- Zr<sub>3</sub>B<sub>2</sub>C<sub>2</sub> (R-3m): r²SCAN room-temperature resistivity 13 micro-ohm cm
- Li<sub>2</sub>Ca<sub>5</sub>Si<sub>4</sub>S<sub>8</sub> (P-3m1): r2SCAN+rVV10 magnetic moment per atom 0.0 μ_B/atom
- CuPd<sub>3</sub>O<sub>4</sub> (Pmna), temperature: 300: Boltzmann equation in PET-MAD, on a structure that the potential relaxed and DFT didn't mean lattice thermal conductivity κ<sub>L</sub> at 300 K (BTE, machine learning potential) 36.10 W/(m·K), phonon thermal conductivity in the direction of highest conductivity at 300 K from Boltzmann transport calculations with an ML potential 40.05 W/(m·K), lattice thermal conductivity along the least conductive direction at 300 K (BTE, machine-learned potential) 30.93 W/(m·K), κ<sub>L</sub>,max/κ<sub>L</sub>,min at 300 K (MLIP, BTE) 1.29, Tr(κ<sub>L</sub>)/3 of the isotope-pure crystal at 300 K from the phonon Boltzmann equation with an ML interatomic potential 38.21 W/(m·K), average phonon broadening relative to mode frequency at 300 K from the BTE with a machine-learning force field 0.70 %
- ThRu<sub>2</sub>B<sub>2</sub> (Fddd): r²SCAN magnetic moment per atom 0.0 μ_B/atom
- sodium metavanadate (C2/c), temperature: 300: Boltzmann equation in PET-MAD, on a structure that the potential relaxed and DFT didn't average phonon broadening relative to mode frequency at 300 K from the BTE with a machine-learning force field 8.10 %
- Cu<sub>3</sub>Cd (P6<sub>3</sub>/mmc): r²SCAN ΔE<sub>f</sub> 0.1 eV atom⁻¹
- BaAs<sub>2</sub>O<sub>6</sub> (P-31m): HSE06 calculated direct band gap 5.88 eV, crystallographic density D<sub>x</sub> 5.26 g/cm³, formation energy ΔE<sub>cp</sub> relative to the most competing phases -46 meV/atom
- BiMg<sub>2</sub>GaO<sub>6</sub> (R3), carriers: electrons: a thermal average over PBEsol's bands (fitted to HSE06's) electron conductivity mass m*<sub>c</sub> from the HSE06 band structure 0.417 m_0
- ErMg2Hg3 (P-3m1), (11-20) surface: LDA workfunction 4.1 eV
- CaLu2O4 (Fd-3m): r²SCAN crystallographic density D<sub>x</sub> 7.20 g/cm³, formation energy ΔE<sub>cp</sub> relative to the most competing phases 36 meV/atom, atomization energy per atom 6.80 eV atom⁻¹ [measured: CaLu2O4 (CaFe2O4 type, Pnma): density = 8.09 g/cm³ (single crystal, X-ray diffraction)]
- LiTi<sub>6</sub>C<sub>5</sub>O<sub>2</sub> (R-3m): r²SCAN bulk elastic modulus 207 GPa
- MnZrCl<sub>4</sub> (P3m1): r2SCAN+U+rVV10 ΔE<sub>f</sub> -1.8 eV atom⁻¹